First-principles data

Crystal & Symmetry & Case & Theory & Remark & ΔE$_f$ at -2% biaxial strain in the (001) plane, lowest-energy defect orientation, q = 0 [meV] & ΔE$_f$ at +2% biaxial strain in the (001) plane, lowest-energy defect orientation, q = 0 [meV] \\
\hline
diamond-cubic Ge & Fd-3m & Cu on Ge's site, in its lowest form at each charge & HSE06 & the spin is unsure; a charge isn't stable at this strain & -65 & -8 \\